{"compound": "aqueous cleavage of the Ge-Ge bond of GeH2(GeH3)-GeH3 (a cluster model of germanium) by acid hydrolysis with H3O⁺", "system": "explicit solvation by 3 extra waters, 1 molar etchant, direct channel, not via an adduct", "method": "PBE0-D3(BJ)/SMD//B3LYP-D4", "remark": "this method missed its lab check", "Gibbs energy of the reactant complex relative to the separated reactants (25 °C) [kJ/mol]": 28.9, "Gibbs energy of the transition state relative to the separated reactants (Ge-O forms, Ge-Ge breaks and 2 H transfers, 25 °C) [kJ/mol]": 190.1, "Gibbs energy of the product complex relative to the separated reactants (25 °C) [kJ/mol]": 58.9}
{"compound": "tetragonal (P42/nmc) HfO2 with Al on 12.5% of the cation sites and compensating vacancies on 3.12% of the O sites", "system": "clamped to the polar phase's (001) plane at -2% biaxial strain, in its own lowest orientation, one quasi-random Hf28Al4O62 cell", "method": "r2SCAN", "remark": "not checked against measurements; the tetragonal cell is distorted, and is tetragonal only on average", "shortest edge of the pseudocubic cell [Å]": 4.883, "middle edge of the pseudocubic cell [Å]": 5.172, "longest edge of the pseudocubic cell [Å]": 5.246}
{"compound": "the reaction TiI* → Ti* + I* on Si-terminated C54-TiSi2(111)", "method": "optB88-vdW//rev-vdW-DF2", "remark": "this method puts whole depositions too far uphill", "reaction energy (each species adsorbed separately) [eV]": 0.90}
{"compound": "zinc-blende GaAs", "system": "pair made of interstitial H and a Ga-site vacancy (H_i–V_Ga), q = -1, S = 1/2, approximate Cs symmetry", "method": "DD-PBE0 on HSE06 geometries", "remark": "probably depends on the cell's size", "net spin on all the As atoms [electrons]": 0.83, "net spin on all the Ga atoms [electrons]": 0.15, "net spin on all the H atoms [electrons]": 0.01}
{"compound": "pristine Mo(110)", "system": "Cl atom (in ClSi; bonded to Si; one of 2 alike) of reacted Si2Cl6 (split into 2 × ClSi (on Mo) and 4 × Cl (on Mo)), areal coverage of 0.89 per square nanometer", "method": "RPBE ΔSCF on r2SCAN+rVV10 geometries", "remark": "its lab check passed, but had no case like this; other products may be lower", "core-level Cl 2p3/2 binding energy (from the Fermi level, calibrated to one measured line) [eV]": 199.01}
{"compound": "amorphous In-Zn oxide (In:Zn = 1:3)", "system": "O atom (bonded to 1 In and 3 Zn; 2.49 Å from the defect) at interstitial H (charge -1; as H on metal; nearest metals Zn at 1.6 Å, Zn at 1.8 Å, In at 2.2 Å, Zn at 2.6 Å and Zn at 3.4 Å)", "method": "HSE06 on r2SCAN geometries", "remark": "such values missed their lab check; a learned potential made the glass; usually not the lowest form at this charge; includes a lasting rearrangement of the glass", "quadrupole coupling C_Q of ¹⁷O [MHz]": 2.95}
{"compound": "isolated system of one neutral ruthenium atom and one neutral indium atom", "system": "projectile: In, target: Ru at rest, energy: lab frame, scattering: classical, potential: repulsive part, state: lowest found", "method": "scalar-relativistic r2SCAN", "remark": "not checked against measurements", "nuclear stopping cross section (at 214 eV) [eV Å²]": 553, "nuclear stopping cross section (at 641 eV) [eV Å²]": 1060, "nuclear stopping cross section (at 2136 eV) [eV Å²]": 1980, "nuclear stopping cross section (at 6408 eV) [eV Å²]": 3280}
{"compound": "reaction SiCH2CHCH2* → CH2CHCH2* + Si* on Si-terminated PtSi(011) (axes b < a < c)", "method": "harmonic transition-state theory on rev-vdW-DF2", "remark": "this method missed its lab check on barriers", "log10 of the forward rate constant in s⁻¹ (200 °C)": 6.4, "log10 of the forward rate constant in s⁻¹ (300 °C)": 7.7, "log10 of the forward rate constant in s⁻¹ (400 °C)": 8.6, "log10 of the backward rate constant in s⁻¹ (300 °C, per site at unit coverages)": 8.9}
{"compound": "reaction [Pd(OH)2(H2O)2](aq) ⇌ [Pd(OH)3(H2O)]⁻(aq) + H⁺(aq)", "method": "PBE0-D3(BJ)/SMD//B3LYP-D4 with 12 explicit outer waters", "remark": "the same calculation in ωB97M-V/SMD missed its lab check; the method's mean absolute error on like measurements is 2.2 log units", "pKa at 25 °C": 6.9}
{"compound": "α-Al2O3", "space_group": "R-3c", "system": "Al-site vacancy (V_Al), spin-polarized, total moment 2 μB at charge state +1 and 3 μB at charge state 0, not the lowest-energy structure but a metastable one at charge state +1", "method": "r2SCAN", "remark": "may be a broken-symmetry spin state; the spin is unsure; such energies were too low in their lab check", "vertical emission energy if radiative (electron capture at charge +1) [eV]": 6.18, "vertical photoionization energy (hole release from charge +1) [eV]": 0.97}
{"compound": "•Si≡Si3 defect near the Al2O3/Si(001) interface", "system": "0.5 Å into the Si from interface 2, the lower (001) face of Si against Al2O3, total charge 0, reaction: Si• + HF → Si-F + H", "method": "LC-ωPBE", "remark": "one path at one site in one model; the released atom ends up bonded, not free; an end point may not be fully relaxed; the path dips below its start; the path dips below its end; the products have a lower arrangement; not checked against measurements", "reaction energy (final less initial state) [eV]": -0.11}
{"compound": "adsorbed cyclo[CH2CH2CH2CHCH] on the Si-terminated CoSi2(111) surface", "method": "detailed balance with unit sticking on optB88-vdW//rev-vdW-DF2", "remark": "the same calculation in rev-vdW-DF2 missed its lab check on binding energies", "log10 of the desorption rate constant in s⁻¹ (200 °C)": 10.7, "log10 of the desorption rate constant in s⁻¹ (300 °C)": 11.9, "log10 of the desorption rate constant in s⁻¹ (400 °C)": 12.8}
{"compound": "otherwise H-covered Si(001)-2×1", "system": "band of the antisymmetric Si-H stretch of SiH3 bonded to Ge (2 modes per cell) at the reacting site after the step SiH4(g) → SiH3* + H* (at the two atoms of one dimer (bare Ge and bare Ge)), 2.4 nm² cell", "method": "rev-vdW-DF2", "remark": "the product may have lower forms", "harmonic wavenumber (intensity-weighted mean) [cm-1]": 2149}
{"compound": "wurtzite-type AlN with scandium substituted on 33.3% of the cation sites", "system": "(0001) film, εxx = εyy = +2%, single SQS cell (Al32Sc16N48)", "method": "r2SCAN+rVV10", "density [g/cm³]": 3.353, "effective polar phonon frequency (perpendicular to c) [cm-1]": 595, "effective polar phonon frequency (along c) [cm-1]": 450}
{"compound": "interstitial Y solute atom in hydrogenated amorphous silicon carbonitride SiCN:H (39% H)", "system": "charge state q = 0, lowest-energy site per supercell, averaged over supercells", "method": "r2SCAN+rVV10 on r2SCAN geometries", "remark": "not checked against measurements; the glass is a bond-switching model; the glass settled further in some cells", "solution energy (against bulk Y) [eV]": -0.25, "solution energy (against a free Y atom) [eV]": -4.58}
{"compound": "lone sodium adatom on suspended monolayer 1H-WSe2 with one W and three of its coordinating Se atoms missing, cut from the upper surface", "method": "RPBE on r2SCAN+rVV10 geometries", "remark": "the same calculation in r2SCAN+rVV10 missed its lab check", "binding energy (at its deepest site, against the free atom, positive if bound) [eV]": 1.81, "energy relative to the free atom (at the transition state for passing through) [eV]": -0.72, "energy relative to an adatom on the pristine sheet (at its deepest site) [eV]": -1.64, "energy relative to an adatom on the pristine sheet (at the transition state for passing through) [eV]": -0.54}